Simulation summary

Compound	Space group	Case	Method	r2SCAN+U-derived photon energy of Mn(II) emission [eV]
MgBe2F6	Ibam	-	r2SCAN+U, scaled to measurement	2.58
Mg2ZnO3	Cmc21	-	r2SCAN+U, scaled to measurement	2.41
Ca2LaMg2Ge2O8(AsO4)	I4_1/acd	ion: Mn2+	r2SCAN+U, scaled to measurement	1.56
LaMgSiO4F	C2/c	-	r2SCAN+U, scaled to measurement	1.73
La2MgSnO6	R-3	-	r2SCAN+U, scaled to measurement	1.70
LiMgZn2GaO5	P21	ion: Mn2+, site: Mg	r2SCAN+U, scaled to measurement	2.41
ZnSiS3	C2/m	-	r2SCAN+U, scaled to measurement	1.91
Mg2CdS3	C2/m	-	r2SCAN+U, scaled to measurement	1.82